First-principles data

Task: estimate the r2SCAN result for an O atom (bonded to 2 In, 1 Ga and 1 Zn; to 3 In and 1 Zn without the defect; 2.38 Å from the defect) at an O vacancy holding two H (charge +2; as one H on metal and a hydroxyl; the missing O was bonded to 2 In and 1 Ga; nearest metals Ga at 1.8 Å, In at 2.3 Å, In at 2.4 Å, Zn at 3.4 Å and Zn at 3.7 Å) in amorphous InGaZnO_x (In/Ga/Zn molar ratio 5/1/6) (remark: such values missed their lab check; a learned potential made the glass).
Answer: nuclear quadrupole coupling constant C_Q of ¹⁷O -2.71 MHz and asymmetry parameter of the nuclear quadrupole interaction 0.40

Task: estimate the r2SCAN result for an O atom (bonded to 1 In and 3 Zn; 3.22 Å from the defect) at an O vacancy holding one H (charge -1; as H on metal; the missing O was bonded to 2 In, 1 Ga and 1 Zn; nearest metals Zn at 1.9 Å, In at 2.3 Å, In at 2.3 Å, Ga at 2.5 Å and In at 3.4 Å) in amorphous InGaZnO_x (In/Ga/Zn molar ratio 1/2/1) (remark: such values missed their lab check; a learned potential made the glass; it may ionize in a larger cell; metals trap two of the electrons, and in HSE06 such forms are almost never as stable as charge +1).
Answer: nuclear quadrupole coupling constant C_Q of ¹⁷O -2.14 MHz and asymmetry parameter of the nuclear quadrupole interaction 0.88

Q: What does r2SCAN give for an O atom (bonded to 4 Zn; 2.95 Å from the defect) at interstitial H (charge -1; as a hydroxyl; nearest metals Zn at 2.2 Å, Zn at 2.4 Å, Zn at 2.5 Å, Zn at 2.5 Å and Zn at 2.6 Å) in amorphous In-Zn oxide (In:Zn = 1:2) (remark: such values missed their lab check; a learned potential made the glass; it may ionize in a larger cell; metals trap two of the electrons, and in HSE06 such forms are almost never as stable as charge +1; includes a lasting rearrangement of the glass)?
A: The nuclear quadrupole coupling constant C_Q of ¹⁷O is -2.51 MHz and the asymmetry parameter of the nuclear quadrupole interaction is 0.56.

Task: estimate the r2SCAN result for an O atom (bonded to 3 In at 2.07 to 2.15 Å) in amorphous In-Zn oxide (In:Zn = 2:1) (defect-free, quenched sample 3) (remark: such values missed their lab check; a learned potential made the glass).
Answer: nuclear quadrupole coupling constant C_Q of ¹⁷O 4.54 MHz and asymmetry parameter of the nuclear quadrupole interaction 0.35

Task: estimate the LAK on r2SCAN geometries result for an O atom (bonded to 1 In and 3 Ga; 3.34 Å from the defect) at an O vacancy holding one H (charge -1; as H on metal; the missing O was bonded to 1 In and 2 Ga; nearest metals In at 1.8 Å, Ga at 1.8 Å, Ga at 2.4 Å, Ga at 3.2 Å and Ga at 3.3 Å) in amorphous InGaZnO_x (In/Ga/Zn molar ratio 1/4/1) (remark: such values missed their lab check; a learned potential made the glass; metals trap two of the electrons, and in HSE06 such forms are almost never as stable as charge +1).
Answer: nuclear quadrupole coupling constant C_Q of ¹⁷O 2.89 MHz

Q: What does HSE06 on r2SCAN geometries give for an O atom (bonded to 4 In; 2.88 Å from the defect) at an O vacancy holding one H (charge +1; as H on metal; the missing O was bonded to 4 In; nearest metals In at 2.0 Å, In at 2.3 Å, In at 2.4 Å, In at 2.5 Å and In at 3.3 Å) in amorphous In-Ga mixed oxide with a molar In-to-Ga ratio of 2:1 (remark: such values missed their lab check; a learned potential made the glass; includes a lasting rearrangement of the glass)?
A: The nuclear quadrupole coupling constant C_Q of ¹⁷O is -1.44 MHz.

Q: What does r2SCAN give for an O atom (bonded to 2 Ga and 2 Zn; 3.95 Å from the defect) at interstitial H (charge -1; as a hydroxyl; nearest metals Ga at 2.3 Å, Zn at 2.4 Å, Ga at 2.6 Å, Ga at 3.1 Å and Zn at 3.2 Å) in amorphous Ga-Zn mixed oxide with a molar Ga-to-Zn ratio of 5:1 (remark: such values missed their lab check; a learned potential made the glass; metals trap two of the electrons)?
A: The nuclear quadrupole coupling constant C_Q of ¹⁷O is -3.40 MHz and the asymmetry parameter of the nuclear quadrupole interaction is 0.79.

Q: What does LAK on r2SCAN geometries give for an O atom (bonded to 2 In and 1 Ga; 2.68 Å from the defect) at interstitial H (charge -1; as a hydroxyl; nearest metals Zn at 2.5 Å, Zn at 2.5 Å, In at 2.7 Å, Ga at 2.7 Å and Zn at 3.2 Å) in amorphous InGaZnO_x (In/Ga/Zn molar ratio 2/1/3) (remark: such values missed their lab check; a learned potential made the glass; it may ionize in a larger cell; metals trap two of the electrons, and in HSE06 such forms are almost never as stable as charge +1)?
A: The nuclear quadrupole coupling constant C_Q of ¹⁷O is 4.32 MHz.

Task: estimate the HSE06 on r2SCAN geometries result for an O atom (bonded to 4 In; 3.56 Å from the defect) at an O vacancy holding one H (charge -1; as H on metal; the missing O was bonded to 3 In; nearest metals In at 1.8 Å, In at 2.1 Å, In at 2.4 Å, In at 3.4 Å and In at 3.6 Å) in amorphous In-Zn mixed oxide with a molar In-to-Zn ratio of 5:1 (remark: such values missed their lab check; a learned potential made the glass; it may ionize in a larger cell; metals trap two of the electrons, and in HSE06 such forms are almost never as stable as charge +1; the sign means little, as η is near 1).
Answer: nuclear quadrupole coupling constant C_Q of ¹⁷O 2.91 MHz

Q: What does r2SCAN give for an O atom (bonded to 3 Zn; to 1 In and 3 Zn without the defect; 2.14 Å from the defect) at interstitial H (charge -1; as a hydroxyl; nearest metals In at 2.6 Å, Zn at 2.7 Å, In at 2.7 Å, Zn at 2.9 Å and Zn at 2.9 Å) in amorphous In-Zn oxide (In:Zn = 1:3) (remark: such values missed their lab check; a learned potential made the glass; it may ionize in a larger cell; metals trap two of the electrons, and in HSE06 such forms are almost never as stable as charge +1; includes a lasting rearrangement of the glass; the sign means little, as η is near 1)?
A: The nuclear quadrupole coupling constant C_Q of ¹⁷O is -3.09 MHz and the asymmetry parameter of the nuclear quadrupole interaction is 0.91.

Task: estimate the r2SCAN result for an O atom (bonded to 3 Ga at 1.84 to 1.89 Å) (the 3rd highest in coupling of 3 such) in amorphous In-Ga mixed oxide with a molar In-to-Ga ratio of 1:5 (defect-free, quenched sample 6) (remark: such values missed their lab check; a learned potential made the glass).
Answer: nuclear quadrupole coupling constant C_Q of ¹⁷O 5.29 MHz and asymmetry parameter of the nuclear quadrupole interaction 0.45

Task: estimate the LAK on r2SCAN geometries result for an O atom (of a hydroxyl; neighbours In at 2.15 Å (which has 5 O), In at 2.17 Å (5 O); H at 0.974 Å; 0.97 Å from the defect) at interstitial H (charge -1; as a hydroxyl; nearest metals In at 2.6 Å, In at 2.7 Å, In at 2.9 Å, In at 3.2 Å and In at 3.2 Å) in In2O3 with an amorphous structure (remark: such values missed their lab check; a learned potential made the glass; metals trap two of the electrons, and in HSE06 such forms are almost never as stable as charge +1; includes a lasting rearrangement of the glass; the sign means little, as η is near 1).
Answer: nuclear quadrupole coupling constant C_Q of ¹⁷O 6.16 MHz and asymmetry parameter of the nuclear quadrupole interaction 0.93

Task: estimate the r2SCAN result for an O atom (bonded to 3 In; 2.86 Å from the defect) at an O vacancy holding one H (charge +1; as H on metal; the missing O was bonded to 3 In; nearest metals In at 2.1 Å, In at 2.2 Å, In at 2.2 Å, In at 3.0 Å and In at 3.5 Å) in amorphous InGaZnO_x (In/Ga/Zn molar ratio 4/1/1) (remark: such values missed their lab check; a learned potential made the glass; the sign means little, as η is near 1).
Answer: nuclear quadrupole coupling constant C_Q of ¹⁷O 3.67 MHz and asymmetry parameter of the nuclear quadrupole interaction 0.94

Q: What does r2SCAN give for an O atom (bonded to 3 Ga; 1.68 Å from the defect) at an O vacancy with one H 3.4 Å away (charge +1; as H on metal; the missing O was bonded to 1 In and 3 Ga; the metals nearest to the vacant site are Ga at 1.8 Å, Ga at 2.0 Å, Ga at 2.2 Å, In at 2.7 Å and Ga at 3.3 Å) in amorphous In-Ga mixed oxide with a molar In-to-Ga ratio of 1:2 (remark: such values missed their lab check; a learned potential made the glass)?
A: The nuclear quadrupole coupling constant C_Q of ¹⁷O is 6.67 MHz and the asymmetry parameter of the nuclear quadrupole interaction is 0.45.

Task: estimate the HSE06 on r2SCAN geometries result for an O atom (bonded to 2 In and 2 Ga; 2.65 Å from the defect) at an O vacancy holding one H (charge -1; as H on metal; the missing O was bonded to 1 In and 2 Ga; nearest metals Ga at 2.0 Å, Ga at 2.2 Å, In at 2.3 Å, In at 2.8 Å and In at 3.5 Å) in amorphous In-Ga mixed oxide with a molar In-to-Ga ratio of 1:1 (remark: such values missed their lab check; a learned potential made the glass; metals trap two of the electrons, and in HSE06 such forms are almost never as stable as charge +1; includes a lasting rearrangement of the glass).
Answer: nuclear quadrupole coupling constant C_Q of ¹⁷O 3.37 MHz

Task: estimate the HSE06 on r2SCAN geometries result for an O atom (bonded to 1 Ga and 3 Zn; to 1 Ga and 2 Zn without the defect; 2.97 Å from the defect) at an O vacancy (charge 0; the missing O was bonded to 1 Ga and 2 Zn; nearest metals Zn at 1.3 Å, Ga at 1.6 Å, Zn at 1.7 Å, Zn at 3.4 Å and Ga at 3.5 Å) in amorphous Ga-Zn oxide (Ga:Zn = 1:2) (remark: such values missed their lab check; a learned potential made the glass).
Answer: nuclear quadrupole coupling constant C_Q of ¹⁷O -3.46 MHz

Task: estimate the HSE06 on r2SCAN geometries result for an O atom (bonded to 2 In and 2 Zn at 1.96 to 2.28 Å) in amorphous In-Zn oxide (In:Zn = 1:1) (defect-free, quenched sample 7) (remark: such values missed their lab check; a learned potential made the glass).
Answer: nuclear quadrupole coupling constant C_Q of ¹⁷O 1.72 MHz

Task: estimate the HSE06 on r2SCAN geometries result for an O atom (bonded to 1 Ga and 2 Zn at 1.81 to 1.97 Å) in amorphous Ga-Zn mixed oxide with a molar Ga-to-Zn ratio of 1:1 (defect-free, quenched sample 3) (remark: such values missed their lab check; a learned potential made the glass; the sign means little, as η is near 1).
Answer: nuclear quadrupole coupling constant C_Q of ¹⁷O 5.42 MHz

Q: What does LAK on r2SCAN geometries give for an O atom (bonded to 1 In and 2 Ga; 3.60 Å from the defect) at two interstitial H from a split H2 (charge 0; as one H on metal and a hydroxyl; the metals nearest to either H are Zn at 1.6 Å, Ga at 2.5 Å, Zn at 2.5 Å, Ga at 3.2 Å and In at 3.7 Å) in InGaZnO4 (amorphous, low density, 4.75 g/cm³) (remark: such values missed their lab check; a learned potential made the glass)?
A: The nuclear quadrupole coupling constant C_Q of ¹⁷O is 5.19 MHz.

Task: estimate the LAK on r2SCAN geometries result for an O atom (bonded to 3 In and 1 Zn; 3.77 Å from the defect) at an O vacancy holding one H (charge +1; as H on metal; the missing O was bonded to 2 In and 2 Zn; nearest metals Zn at 1.9 Å, Zn at 1.9 Å, In at 2.1 Å, In at 2.5 Å and Zn at 3.7 Å) in amorphous InGaZnO_x (In/Ga/Zn molar ratio 3/1/1) (remark: such values missed their lab check; a learned potential made the glass).
Answer: nuclear quadrupole coupling constant C_Q of ¹⁷O -1.49 MHz

Q: What does LAK on r2SCAN geometries give for an O atom (bonded to 4 Zn; 3.56 Å from the defect) at an O vacancy (charge 0; the missing O was bonded to 2 In and 2 Zn; nearest metals In at 1.5 Å, Zn at 2.0 Å, In at 2.5 Å, Zn at 2.5 Å and Zn at 3.3 Å) in amorphous In-Zn oxide (In:Zn = 1:5) (remark: such values missed their lab check; a learned potential made the glass; includes a lasting rearrangement of the glass)?
A: The nuclear quadrupole coupling constant C_Q of ¹⁷O is 3.09 MHz.

Q: What does LAK on r2SCAN geometries give for an O atom (neighbours Ga at 1.84 Å (which has 5 O), Ga at 2.01 Å (6 O), In at 2.14 Å (5 O), In at 2.33 Å (5 O); 2.84 Å from the defect) at an O vacancy holding one H (charge +1; as H on metal; the missing O was bonded to 4 In; nearest metals In at 2.2 Å, In at 2.4 Å, In at 2.6 Å, In at 2.7 Å and Ga at 2.9 Å) in amorphous In-Ga mixed oxide with a molar In-to-Ga ratio of 3:1 (remark: such values missed their lab check; a learned potential made the glass)?
A: The nuclear quadrupole coupling constant C_Q of ¹⁷O is 2.56 MHz and the asymmetry parameter of the nuclear quadrupole interaction is 0.34.

Q: What does HSE06 on r2SCAN geometries give for an O atom (bonded to 2 In and 1 Zn at 1.97 to 2.16 Å) in amorphous InGaZnO_x (In/Ga/Zn molar ratio 1/1/2) (defect-free, quenched sample 8) (remark: such values missed their lab check; a learned potential made the glass)?
A: The nuclear quadrupole coupling constant C_Q of ¹⁷O is 3.99 MHz.

Task: estimate the LAK on r2SCAN geometries result for an O atom (bonded to 2 Ga and 1 Zn; to 2 Ga and 2 Zn without the defect; 1.79 Å from the defect) at an O vacancy (charge 0; the missing O was bonded to 3 Ga; nearest metals Ga at 1.4 Å, Ga at 2.2 Å, Ga at 2.8 Å, Zn at 3.3 Å and Ga at 3.3 Å) in amorphous Ga-Zn mixed oxide with a molar Ga-to-Zn ratio of 2:1 (remark: such values missed their lab check; a learned potential made the glass).
Answer: nuclear quadrupole coupling constant C_Q of ¹⁷O 4.77 MHz